Calculated properties

| Compound | System | Method | Remark | Reverse activation barrier from the separately adsorbed products [eV] |
|---|---|---|---|---|
| CO2(a) → CO(a) + O(a) on the Ru(10-15) surface with a preadsorbed oxygen density of 8.9 atoms/nm² | periodic surface cell of 1.35 square nanometres | RPBE//rev-vdW-DF2 | the layer rearranges into a higher form than its reference, and a lower one may exist; the barrier may be too high, as the path starts above the reactants' lowest state; the search may have missed a lower arrangement of the layer | 0.83 |